First-principles data

[HSE06 on r2SCAN geometries] GaAs in F-43m, Se on As's site at the As core of the Lomer edge dislocation, Burgers vector 1/2⟨110⟩, line along ⟨110⟩, glide plane (001), core structure: 5/7 ring, one defect per 16.0 Å of line (remark: not checked against measurements; the crystal between the cell's cores is strongly sheared): most stable charge state (at the core, Fermi level 47% of the way up the gap) = 1 e, most stable charge state (in the bulk, Fermi level 47% of the way up the gap) = 1 e
[HSE06 on r2SCAN geometries] AlN (aluminium nitride) in P63mc, #186, H interstitial at the c-screw threading dislocation, b = [0001], line direction [0001], lowest-energy core found, one defect every 10.0 Å along the line (remark: not checked against measurements): most stable charge state (at the core, Fermi level at mid-gap) = 1 e, most stable charge state (in the bulk, Fermi level at mid-gap) = 1 e, transition level above the bulk valence band (+1/-1, at the core) = 3.18 eV, transition level above the bulk valence band (+1/-1, in the bulk) = 3.23 eV
[DD-PBE0 on r2SCAN geometries] extra Co atom in amorphous SiOₓ with x = 1.75, midgap Fermi level (remark: not checked against measurements; the glass is a bond-switching model): most stable charge state = 1 e
[r2SCAN meta-GGA] interstitial Ru in amorphous Sc2O3, midgap Fermi level (remark: not checked against measurements; a learned potential made the glass): most stable charge state = 2 e
[DD-PBE0 on r2SCAN geometries] interstitial Ni in amorphous Ta2O5, midgap Fermi level (remark: not checked against measurements; a learned potential made the glass): most stable charge state = 2 e
[PBEsol on r2SCAN geometries] an extra Rh atom in amorphous LaAlO3, Fermi level at mid-gap (remark: not checked against measurements; a learned potential made the glass): most stable charge state = 1 e
[HSE06 on r2SCAN geometries] Si in Fd-3m, Te on Si's site at the perfect screw dislocation, Burgers vector 1/2⟨110⟩, line along ⟨110⟩, core structure: glide set, reconstructed with a double period, one defect per 15.4 Å of line (remark: not checked against measurements): most stable charge state (at the core, Fermi level at mid-gap) = 1 e, most stable charge state (in the bulk, Fermi level at mid-gap) = 2 e, transition level above the bulk valence band (+1/0, at the core) = 0.65 eV, transition level above the bulk valence band (+2/+1, in the bulk) = 0.76 eV, transition level above the bulk valence band (+1/0, in the bulk) = 1.02 eV
[DD-PBE0 on r2SCAN geometries] one excess Rh atom in amorphous carbon hydrogenated to 36 at.% H, midgap Fermi level (remark: not checked against measurements; the glass is a bond-switching model): most stable charge state = 0.00 e
[HSE06 on r2SCAN geometries] C in Fd-3m, S on C's site at the Lomer edge dislocation, Burgers vector 1/2⟨110⟩, line along ⟨110⟩, glide plane (001), core structure: 5/7 ring, one defect per 10.1 Å of line (remark: not checked against measurements; the crystal between the cell's cores is strongly sheared): most stable charge state (at the core, Fermi level at mid-gap) = 0.00 e, most stable charge state (in the bulk, Fermi level at mid-gap) = 1 e, transition level above the bulk valence band (+2/+1, at the core) = 0.51 eV, transition level above the bulk valence band (+1/0, at the core) = 1.97 eV, transition level above the bulk valence band (0/-1, at the core) = 3.85 eV, transition level above the bulk valence band (+2/+1, in the bulk) = 2.45 eV
[r2SCAN+rVV10 on r2SCAN geometries] extra Ti atom in organosilicate glass (SiCOH) with one methyl group to each Si, midgap Fermi level (remark: not checked against measurements; the glass is a bond-switching model; a higher charge may be more stable; no lower charge was tried): most stable charge state = 1 e
[HSE06 on r2SCAN geometries] SiC (carborundum) in P63mc, #186, Ta_Si at the Si core of the vacancy-type Frank partial dislocation, 4H, 1/4[0001] Burgers vector, ⟨11-20⟩ line, (0001) fault, lowest core configuration found, one defect per 12.3 Å of dislocation line (remark: not checked against measurements): most stable charge state (at the core, Fermi level at mid-gap) = 1 e, most stable charge state (in the bulk, Fermi level at mid-gap) = 1 e, transition level above the bulk valence band (+1/0, at the core) = 1.96 eV, transition level above the bulk valence band (0/-1, at the core) = 2.03 eV, transition level above the bulk valence band (+1/0, in the bulk) = 2.51 eV, transition level above the bulk valence band (0/-1, in the bulk) = 3.13 eV
[HSE06 on r2SCAN geometries] ZnS (zinc monosulfide) in F-43m, #216, magnesium on the zinc site at the undissociated screw dislocation, Burgers vector 1/2⟨110⟩, line along ⟨110⟩, core structure: shuffle set, in the middle of a six-membered ring, one defect per 15.2 Å of line (remark: not checked against measurements): most stable charge state (at the core, Fermi level at mid-gap) = 0.00 e, most stable charge state (in the bulk, Fermi level at mid-gap) = 0.00 e